{"compound": "the gas-phase dissociative electron attachment e⁻ + ScOCl → ScO + Cl⁻", "method": "B2GP-PLYP-D3(BJ)//ωB97X-D3(BJ)", "remark": "not checked against measurements", "thermochemical reaction threshold ΔE(0 K) [eV]": 1.20}
{"compound": "H3PO4-assisted hydrolysis of the Si-O bond in SiF3-OB(OH)2 (a borosilicate glass cluster model) in aqueous solution", "system": "associative attack at 1 molar etchant, with 3 more water molecules included explicitly", "method": "B3LYP-D4/C-PCM", "remark": "this method missed its lab check", "Gibbs energy change at 25 °C on going from the structure at the foot of the ωB97M-V barrier to the one at its top [kJ/mol]": 30.2}
{"compound": "gas-phase dissociative electron attachment e⁻ + GaH(NMe2)2 → GaH(NMe2)⁻ + NMe2", "method": "r2SCAN-D4//ωB97X-D3(BJ)", "remark": "not checked against measurements", "thermochemical reaction threshold ΔE(0 K) [eV]": 1.67}
{"compound": "am-In2O3", "system": "In atom (bonded to 6 O; 3.81 Å from the defect) at an O vacancy holding one H (charge -1; as H on metal; the missing O was bonded to 3 In; nearest metals In at 2.1 Å, In at 2.4 Å, In at 2.5 Å, In at 3.2 Å and In at 3.6 Å)", "method": "LAK on r2SCAN geometries", "remark": "such values missed their lab check, which had only other elements; a learned potential made the glass; it may ionize in a larger cell; metals trap two of the electrons, and in HSE06 such forms are almost never as stable as charge +1; includes a lasting rearrangement of the glass; the sign means little, as η is near 1", "C_Q(¹¹⁵In) [MHz]": -64}
{"compound": "MoP", "space_group": "P-6m2", "system": "free-standing 1.75 nm thick (0001) film, 11 atomic layers, both faces Mo-terminated", "method": "PBEsol on rescaled r2SCAN geometries", "Fermi-level DOS per atom [states/(eV atom)]": 0.537}
{"compound": "gaseous RhH(CO)2", "system": "name: dicarbonylhydridorhodium", "method": "ωB97M-V without VV10//ωB97X-D3(BJ)", "remark": "not checked against measurements", "isotropic static electronic polarizability [Å³]": 10.4}
{"compound": "am-InGaZnO4", "system": "O atom (neighbours Ga at 1.86 Å (which has 5 O), Ga at 1.88 Å (5 O), Zn at 1.89 Å (4 O); 2.9 Å from the defect) at an O vacancy holding one H (charge -1; as H on metal; the missing O was bonded to 1 In, 2 Ga and 1 Zn; nearest metals Zn at 1.8 Å, Ga at 2.2 Å, Ga at 2.4 Å, In at 2.5 Å and Ga at 2.9 Å)", "method": "r2SCAN ΔSCF", "remark": "not checked against measurements; a learned potential made the glass; it may ionize in a larger cell; metals trap two of the electrons, and in HSE06 such forms are almost never as stable as charge +1; includes a lasting rearrangement of the glass; without the cell's charged background, about 0.2 eV higher per unit of positive charge", "O 1s binding energy relative to the average for oxygen in the defect-free film [eV]": -0.28}
{"compound": "amorphous SiO2 with 4.1 OH per nm²", "system": "C atom (in C3H7ClSi; bonded to 3 H and C) of the adsorbed product of the step O-H* + O-Si(nPr)Cl2* → (O)2Si(nPr)Cl* + HCl (earlier: Si(nPr)Cl3 binds at O-H and loses Cl as HCl), coverage 0.69 per nm²", "method": "r2SCAN+rVV10", "remark": "one small patch, and a learned potential made the glass; the surface is metastable, as it has a lower form; the product may have lower forms", "interatomic distance between bonded C and H atoms [Å]": 1.09, "d(C–C) [Å]": 1.52, "vertical offset Δz from the highest non-H atom of the pre-adsorption surface [Å]": 3.1}
{"compound": "gas-phase dissociative ionization e⁻ + ZnHPh → ZnPh + H⁺ + 2 e⁻", "method": "B2GP-PLYP-D3(BJ)//ωB97X-D3(BJ)", "remark": "not checked against measurements", "thermochemical reaction threshold ΔE(0 K) [eV]": 16.85}
{"compound": "the reaction RhCl(CO)2* → Rh(CO)2* + Cl* on Rh(111) precovered with 4.0 NH per nm²", "system": "1.01 nm² cell", "method": "RPBE//rev-vdW-DF2", "intrinsic activation energy of the surface step, from the adsorbed reactant [eV]": 0.41, "apparent activation energy relative to the gas-phase reactant [eV]": -1.30, "difference in gas-referenced transition-state energy between the covered and clean surfaces (covered − clean) [eV]": 0.43}
{"compound": "gas-phase reaction Zn(nacnac)2 → Zn(nacnac) + nacnac", "system": "nacnac: N,N'-dimethyl-2,4-pentanediiminato", "method": "a collision-limit estimate on r2SCAN-D4//PBE0-D3(BJ)", "remark": "not checked against measurements", "log10 of the upper limit to the high-pressure-limit rate constant (s⁻¹) at 200 °C": -21.5, "log10 of the upper limit to the high-pressure-limit rate constant (s⁻¹) at 300 °C": -13.9, "log10 of the upper limit to the high-pressure-limit rate constant (s⁻¹) at 400 °C": -8.7}
{"compound": "m-zirconium dioxide", "system": "substitutional sulfur on the oxygen site, lowest formation energy configuration for each q", "method": "HSEsol", "remark": "not checked against measurements", "transition level ε(1−/0) measured from the VBM [eV]": 5.13, "d(ET − EV)/dp, 0/-1 level [meV/GPa]": 27, "pressure coefficient of the energy separation from the (0/-1) level up to the CBM [meV/GPa]": -20}
{"compound": "amorphous In-Ga-O with In:Ga = 1:1", "system": "O atom (bonded to 2 In and 2 Ga; 2.82 Å from the defect) at an O vacancy (charge 0; the missing O was bonded to 1 In and 2 Ga; nearest metals Ga at 1.6 Å, In at 1.6 Å, Ga at 2.7 Å, Ga at 3.0 Å and In at 3.2 Å)", "method": "r²SCAN", "remark": "such values missed their lab check; a learned potential made the glass", "C_Q (e²qQ/h) of ¹⁷O [MHz]": -2.50, "ηQ": 0.58}
{"compound": "bare W(110)", "system": "ordered monolayer of the phosphonic acid C6H6F9O3P (R-PO(OH)2 → RPO3H* + ½ H2, R = 1H,1H,2H,2H-perfluorohexyl), 3.54 molecules per nm², 1 per cell", "method": "r2SCAN+rVV10 on rev-vdW-DF2 geometries", "remark": "not checked against measurements", "ΔE_rxn per molecule (vs uncoated surface + gas, negative if favourable) [eV]": -3.24, "work function of the unfunctionalized surface [eV]": 5.02}
{"compound": "*AlFI → *AlF + *I on the Al/Co-terminated CoAl(110) facet", "method": "r2SCAN+rVV10//rev-vdW-DF2", "remark": "this method puts whole depositions too far uphill; a bond is so stretched that an adsorbate may be little more than its pieces; the slab's lower magnetic state isn't used", "ΔEr (each adsorbed species calculated separately) [eV]": -0.16}
{"compound": "H2O2 adsorbed on Mo(110), with half a layer of O in threefold hollows (2×1)", "system": "coverage 0.89 per nm², intact", "method": "RPBE", "remark": "at best metastable, as a reacted form is lower in r2SCAN+rVV10", "minimum O-Mo distance between adsorbate O and surface Mo [Å]": 2.46}